SevenNet-l3i5 (machine-learned potential) gives MgLu3O (space group Pmmm) (remark: doubtful: it relaxed to a cell whose proportions differ from the given one's by over 8%) a V/N of 20.5 Å³ per atom.
evGW@r²SCAN gives Cu2GaBS4 (space group I-4) a calculated electronic band gap of 2.87 eV.
DFT-r2SCAN gives Ti3InN (space group Pm-3m) (uniaxial [001] strain of +3%) (remark: without LO-TO splitting) a maximum zone-center phonon frequency (no LO-TO splitting) of 608 cm^-1.
HLE17 gives CdBe3S3Se (space group Pmm2) a directionally averaged hole effective mass (harmonic mean) of 0.670 m₀.
DFT-r2SCAN predicts that FeNi2S4 (space group C2/m) (using the FeNi2Se4 cell parameters) has a magnetization M of 0.86 Bohr magnetons per atom.
DFT-PBEsol predicts that Ag2PbSnS2Se2 (space group C2) has a calculated electronic band gap of 0.49 eV.
vdW-DF2 predicts that Y3SnSb4 (space group Pm-3m) has an incompressibility of 49 GPa.
MACE-MPA-0 (machine-learned potential) predicts that NbVB2 (space group Amm2) has a wavenumber of the lowest-lying optical phonon at the Brillouin zone centre (negative if imaginary) of 216.5 cm^-1.
DFT-HSE06 predicts that Pb3SnSeTe3 (space group P4/mmm) (remark: without LO-TO splitting) has a maximum zone-center phonon frequency (no LO-TO splitting) of 121 cm^-1.
SG4 predicts that Mo3Pb (space group Pm-3n) has a formation energy of 0.39 eV per atom.
DFT-r2SCAN predicts that Ba2CaRuO6 (space group I4/m) (remark: not the ground state; doubtful) has a calculated electronic band gap of 0.00 eV.
N12 gives Pd3Ag (space group R-3m) a calculated electronic band gap of 0.00 eV.
DFT-PBEsol gives Ti3Fe (space group Immm) an electronic density of states near the Fermi level (within about 0.2 eV) of 1.079 states/eV per atom, a mean Fermi velocity ⟨v_F⟩ of 2.420 10⁵ m/s, a G_Hill of 69.62 GPa, an isotropic Young's modulus in the Voigt–Reuss–Hill (VRH) scheme of 180.5 GPa, a Hill-averaged Poisson ratio of 0.296 and a longitudinal wave velocity of the polycrystalline aggregate of 6.464 km/s.
DFT-HSE06 predicts that RuCuAl2 (space group R3m) has a wavenumber of the lowest-lying optical phonon at the Brillouin zone centre (negative if imaginary) of 95.71 cm^-1.
PBEsol+D3(BJ) predicts that BaS2O6 (space group R3) has a formation energy of -1.92 eV per atom.
DFT-PBEsol predicts that Ba2ZrNbO6 (space group Fm-3m) has an electronic density of states near the Fermi level (within about 0.2 eV) of 0.208 states/eV per atom, a G_Hill of 93.15 GPa, an isotropic Young's modulus in the Voigt–Reuss–Hill (VRH) scheme of 237.2 GPa, a C11 of 337.3 GPa, a C12 of 93.09 GPa and a C44 of 77.63 GPa.
r²SCAN+rVV10 gives MnCo4Ga3 (space group R-3m) (under biaxial strain of -3.6% in the (0001) plane, other dimensions fixed) a calculated electronic band gap of 0.00 eV.
DFT-HSE06 gives ordered CdSe0.2Te0.8 (space group R3m) a V/N of 34.0 Å³ per atom.
DFT-r2SCAN gives Ca4Zn (space group I4/m) an electronic density of states near the Fermi level (within about 0.2 eV) of 0.866 states/eV per atom.
DFT-HSE06 predicts that Ag3Ga2 (space group P-3m1) (remark: without LO-TO splitting) has a maximum zone-center phonon frequency (no LO-TO splitting) of 190 cm^-1.
r²SCAN+rVV10 gives SnHgSe2 (space group P6_3mc) a crystal density of 6.792 g/cc, an average nearest-neighbor distance of 2.705 Å, a cell parameter a of 4.151 Å, a lattice constant c of 15.64 Å and an average distance from the Hg site to its 4 nearest neighbors of 2.665 Å.
DFT-HSE06 gives Ta3Ag2Au (space group C2/m) a formation energy of 0.28 eV per atom.
DFT-PBEsol gives ordered Ba1.5Sr0.5Ag2Se3 (space group Cm) a V/N of 26.6 Å³ per atom.
DFT (LDA) gives PbZn3TeSe2S (space group Pm) a formation energy of -0.49 eV per atom.
DFT-r2SCAN predicts that CoPtAl5 (space group Cm) (using the CoNiAl5 cell parameters) has an average nearest-neighbor distance of 2.503 Å and an average distance from the Pt site to its 12 nearest neighbors of 2.718 Å.
BLYP predicts that ZrPt2O6 (space group P-31m) has a formation energy of -1.63 eV per atom.
DFT (LDA) gives TaRhCo4 (space group F-43m) a magnetization M of 0.83 Bohr magnetons per atom.
DFT-PBEsol predicts that Ag2CuAsS4 (space group I-4) (remark: without LO-TO splitting) has a maximum zone-center phonon frequency (no LO-TO splitting) of 340 cm^-1.
DFT-r2SCAN gives MgHfPtZn (space group F-43m) (at a pressure of 5 GPa) a V/N of 16.3 Å³ per atom.
PET-OMat-S (machine-learned potential) predicts that HfMoNi2Ge4 (space group P4mm) has a G_Hill of 59.83 GPa, an isotropic Young's modulus in the Voigt–Reuss–Hill (VRH) scheme of 157.0 GPa, a C11 of 191.8 GPa, a C12 of 117.8 GPa, a C13 of 112.7 GPa and a C33 of 184.8 GPa.
PET-OMat-S (machine-learned potential) gives ordered Rb0.5Na0.5GaSi (space group P4mm) a V/N of 26.0 Å³ per atom.
DFT-HSE06 predicts that GaB2NAs2 (space group P3m1) has a calculated electronic band gap of 0.83 eV.